formula, symmetry, system, method, remark, energy relative to the C2/m order with 42% unlike pairs [meV/atom]
In₃AlSb₄, C2/m, "C2/m ordered phase, 46% dissimilar pairs", r2SCAN, doubtful: it includes the strain energy of another functional's geometry, 9.882
Ni₂Se₃S, C2/m, "C2/m ordered phase, 29% dissimilar pairs", MACE-MPA-0 (machine-learned potential), doubtful: it includes the strain energy of another functional's geometry, -0.808
Pb₃SnS₄, C2/m, "C2/m ordered phase, 46% dissimilar pairs", PBEsol, -, 0.123